Calculated properties

Q: What does r2SCAN give for Ga2O3 in C2/m (β-gallia-type structure, axes b < c < a, β = 104°, in tension along [10-1], other stresses relaxed) (remark: past the first instability in r2SCAN)?
A: The lowest vibrational frequency of a small supercell strained 10% in tension (rigid translations removed, imaginary shown as negative) is 2.73 THz.

Q: What does r2SCAN give for RuAl in Pm-3m (under uniaxial compression along [111], all other stress components relaxed) (remark: past the first instability in r2SCAN)?
A: The lowest normal-mode frequency of a small supercell at 12% compression strain (center-of-mass translations omitted, negative for an unstable mode) is -1.44 THz, the lowest normal-mode frequency of a small supercell at 20% compression strain (center-of-mass translations omitted, negative for an unstable mode) is -6.20 THz and the lowest normal-mode frequency of a small supercell at 30% compression strain (center-of-mass translations omitted, negative for an unstable mode) is -12.29 THz.

Task: estimate the r2SCAN result for Ir in Fm-3m (in uniaxial strain normal to (111), lateral lattice held).
Answer: lowest vibrational frequency of a small supercell strained 6% in tension (rigid translations removed, imaginary shown as negative) 1.77 THz

Q: What does r2SCAN give for Ru in P63/mmc (under a constant hydrostatic pressure of 8 GPa, in tension along [0001], other stresses relaxed, stress and strain counted from the hydrostatic state)?
A: The lowest vibrational frequency of a small supercell strained 5% in tension (rigid translations removed, imaginary shown as negative) is 3.27 THz and the lowest vibrational frequency of a small supercell strained 7.5% in tension (rigid translations removed, imaginary shown as negative) is 1.25 THz.

Task: estimate the r2SCAN result for ZrO2 in P4_2/nmc (tetragonal structure, in shear on (010) along [100], other stresses relaxed) (remark: past the first instability in r2SCAN).
Answer: lowest phonon frequency on a small supercell's q-grid at shear strain γ = 10.5% (zone-center acoustic modes omitted, negative for an unstable mode) -0.68 THz and lowest phonon frequency on a small supercell's q-grid at shear strain γ = 17.5% (zone-center acoustic modes omitted, negative for an unstable mode) -3.45 THz

Q: What does r2SCAN give for MoSi2 in I4/mmm (C11b structure, under a constant hydrostatic pressure of 8 GPa, in tension along [100], other stresses relaxed, stress and strain counted from the hydrostatic state)?
A: The lowest vibrational frequency of a small supercell strained 10% in tension (rigid translations removed, imaginary shown as negative) is 4.26 THz and the lowest vibrational frequency of a small supercell strained 12.5% in tension (rigid translations removed, imaginary shown as negative) is 2.95 THz.

Q: What does r2SCAN give for HfO2 in P2_1/c (monoclinic baddeleyite, a < b < c, β = 100°, under negative hydrostatic pressure)?
A: The minimum phonon frequency over q-points commensurate with a small supercell at an average linear strain of 3% (excluding acoustic modes at Γ, imaginary given as negative) is 2.26 THz.

Task: estimate the r2SCAN result for Rh in Fm-3m (under equibiaxial tensile strain in the (111) plane, relaxed along the normal) (remark: run without spin, though a magnetic state lies lower at the highest stress).
Answer: lowest normal-mode frequency of a small supercell at biaxial strain ε = 8% (centre-of-mass translations omitted, negative for an unstable mode) 0.82 THz

Task: estimate the r2SCAN result for Ge in Fd-3m (under uniaxial strain perpendicular to (110), in-plane lattice parameters fixed).
Answer: lowest vibrational frequency of a small supercell strained 21% in tension (rigid translations removed, imaginary shown as negative) 2.00 THz

Q: What does r2SCAN give for LiNbO3 in R3c (LiNbO3-type, uniaxial tension along [10-11], other stress components relaxed) (remark: the structure may change to another form before the highest stress; past the first instability in r2SCAN)?
A: The lowest vibrational frequency of a small supercell strained 10% in tension (rigid translations removed, imaginary shown as negative) is 2.59 THz and the lowest vibrational frequency of a small supercell strained 17.5% in tension (rigid translations removed, imaginary shown as negative) is 2.43 THz.

Q: What does r2SCAN give for CoSi2 in Fm-3m (CaF2-type, tensile loading along [111] at a fixed hydrostatic tensile stress of 2 GPa, remaining stresses relaxed, σ and ε referenced to the hydrostatic state) (remark: the structure may change to another form before the highest stress)?
A: The lowest vibrational frequency of a small supercell strained 17.5% in tension (rigid translations removed, imaginary shown as negative) is 2.57 THz and the lowest vibrational frequency of a small supercell strained 22.5% in tension (rigid translations removed, imaginary shown as negative) is 1.13 THz.

Task: estimate the r2SCAN result for Mo in Im-3m (in uniaxial strain normal to (110), lateral lattice held).
Answer: lowest vibrational frequency of a small supercell strained 15% in tension (rigid translations removed, imaginary shown as negative) 2.17 THz and lowest vibrational frequency of a small supercell strained 18% in tension (rigid translations removed, imaginary shown as negative) 1.74 THz

Task: estimate the r2SCAN result for Al2O3 in R-3c (corundum-type, uniaxial strain ⊥ (0001), laterally clamped) (remark: past the first instability in r2SCAN).
Answer: lowest vibrational frequency of a small supercell strained 15% in tension (rigid translations removed, imaginary shown as negative) 2.51 THz and lowest vibrational frequency of a small supercell strained 18% in tension (rigid translations removed, imaginary shown as negative) -3.75 THz

Task: estimate the r2SCAN result for C in Fd-3m (under [211] uniaxial tensile stress).
Answer: lowest vibrational frequency of a small supercell strained 12.5% in tension (rigid translations removed, imaginary shown as negative) 14.29 THz

Q: What does r2SCAN give for SiO2 in P3_121 (α-quartz type, uniaxial deformation normal to (0001), no lateral cell relaxation)?
A: The lowest vibrational frequency of a small supercell strained 39% in tension (rigid translations removed, imaginary shown as negative) is 3.16 THz.

Task: estimate the r2SCAN result for GaAs in F-43m (uniaxial tension along [100] superimposed on a constant hydrostatic pressure of 4 GPa, other stress components relaxed, stress and strain relative to the hydrostatic state).
Answer: lowest vibrational frequency of a small supercell strained 27.5% in tension (rigid translations removed, imaginary shown as negative) 1.18 THz

Task: estimate the r2SCAN result for SiC in P6_3mc (4H, biaxial tension, εxx = εyy, σzz = 0, z ⊥ (11-20)).
Answer: lowest normal-mode frequency of a small supercell at biaxial strain ε = 14% (centre-of-mass translations omitted, negative for an unstable mode) 5.30 THz

Q: What does r2SCAN give for NiSi in Pnma (MnP-type structure, axes b < a < c, in tension along [010], other stresses relaxed)?
A: The lowest vibrational frequency of a small supercell strained 15.8% in tension (rigid translations removed, imaginary shown as negative) is 2.15 THz.

Q: What does r2SCAN give for TiN in Fm-3m (fully relaxed (110)[001] shear deformation)?
A: The lowest phonon frequency on a small supercell's q-grid at shear strain γ = 21% (zone-center acoustic modes omitted, negative for an unstable mode) is 3.52 THz and the lowest phonon frequency on a small supercell's q-grid at shear strain γ = 28% (zone-center acoustic modes omitted, negative for an unstable mode) is 1.58 THz.

Task: estimate the r2SCAN result for WSi2 in I4/mmm (C11b crystal, shear plane (010), shear direction [100], cell otherwise free to relax).
Answer: lowest phonon frequency on a small supercell's q-grid at shear strain γ = 14% (zone-center acoustic modes omitted, negative for an unstable mode) 1.30 THz

Q: What does r2SCAN give for Ta in Im-3m (under uniaxial compression along [110], all other stress components relaxed)?
A: The lowest normal-mode frequency of a small supercell at 10% compression strain (center-of-mass translations omitted, negative for an unstable mode) is 0.90 THz.

Q: What does r2SCAN give for Cu in Fm-3m (under equibiaxial tensile strain in the (111) plane, relaxed along the normal) (remark: past the first instability in r2SCAN)?
A: The lowest normal-mode frequency of a small supercell at biaxial strain ε = 12% (centre-of-mass translations omitted, negative for an unstable mode) is 0.62 THz.

Task: estimate the r2SCAN result for TaN in P-6m2 (WC prototype, tensile loading in the [0001] direction at a fixed negative pressure of magnitude 2 GPa, other stresses relaxed, stress and strain referenced to the hydrostatic state).
Answer: lowest vibrational frequency of a small supercell strained 10% in tension (rigid translations removed, imaginary shown as negative) 2.60 THz and lowest vibrational frequency of a small supercell strained 15% in tension (rigid translations removed, imaginary shown as negative) -0.52 THz

Task: estimate the r2SCAN result for GaN in P63mc (wurtzite structure, under a constant hydrostatic pressure of 4 GPa, in tension along [2-1-10], other stresses relaxed, stress and strain counted from the hydrostatic state).
Answer: lowest vibrational frequency of a small supercell strained 20% in tension (rigid translations removed, imaginary shown as negative) 2.83 THz

Task: estimate the r2SCAN result for InP in F-43m ((111)[11-2] shear with a fixed superimposed hydrostatic pressure of 4 GPa, other stresses relaxed to their hydrostatic values, stress and strain in excess of the hydrostatic preload).
Answer: lowest phonon frequency on a small supercell's q-grid at shear strain γ = 28% (zone-center acoustic modes omitted, negative for an unstable mode) 1.46 THz

Task: estimate the r2SCAN result for TiSi2 in Fddd (C54 structure, axes b < a < c, in compression along [001], other stresses relaxed) (remark: past the first instability in r2SCAN).
Answer: lowest normal-mode frequency of a small supercell at 16% compression strain (center-of-mass translations omitted, negative for an unstable mode) -3.22 THz

Q: What does r2SCAN give for Al in Fm-3m (under uniaxial compression along [110], all other stress components relaxed)?
A: The lowest normal-mode frequency of a small supercell at 10% compression strain (center-of-mass translations omitted, negative for an unstable mode) is 2.92 THz and the lowest normal-mode frequency of a small supercell at 12% compression strain (center-of-mass translations omitted, negative for an unstable mode) is 1.65 THz.

Q: What does r2SCAN give for AlN in P6_3mc (wurtzite-type, sheared along [0001] on (11-20) with the remaining stresses relaxed to zero)?
A: The lowest phonon frequency on a small supercell's q-grid at shear strain γ = 17.5% (zone-center acoustic modes omitted, negative for an unstable mode) is 4.56 THz and the lowest phonon frequency on a small supercell's q-grid at shear strain γ = 24.5% (zone-center acoustic modes omitted, negative for an unstable mode) is 3.68 THz.

Task: estimate the r2SCAN result for Si in Fd-3m (in biaxial tension in (100), equal strains in the plane, free along its normal).
Answer: lowest normal-mode frequency of a small supercell at biaxial strain ε = 16% (centre-of-mass translations omitted, negative for an unstable mode) 3.69 THz

Q: What does r2SCAN give for W in Im-3m (fully relaxed (123)[-1-11] shear deformation)?
A: The lowest phonon frequency on a small supercell's q-grid at shear strain γ = 17.5% (zone-center acoustic modes omitted, negative for an unstable mode) is 2.52 THz.

Q: What does r2SCAN give for Au in Fm-3m (under [100] uniaxial tensile stress) (remark: past the first instability in r2SCAN)?
A: The lowest vibrational frequency of a small supercell strained 10% in tension (rigid translations removed, imaginary shown as negative) is 0.72 THz, the lowest vibrational frequency of a small supercell strained 17.5% in tension (rigid translations removed, imaginary shown as negative) is -0.59 THz and the lowest vibrational frequency of a small supercell strained 27.5% in tension (rigid translations removed, imaginary shown as negative) is -1.46 THz.

Task: estimate the r2SCAN result for TaC in Fm-3m (under [100] uniaxial tensile stress).
Answer: lowest vibrational frequency of a small supercell strained 5% in tension (rigid translations removed, imaginary shown as negative) -0.56 THz